First-principles data

r²SCAN gives GaPt2Sc2Ge3 (Cm) a DOS at EF with SOC of 0.22 per eV per atom.
r²SCAN gives Al3PtLa (Pnma) an intensity reflection coefficient at 450 nm of 53 %, an intensity reflection coefficient at 550 nm of 51 %, an intensity reflection coefficient at 633 nm of 51 % and an intensity reflection coefficient at 650 nm of 52 %.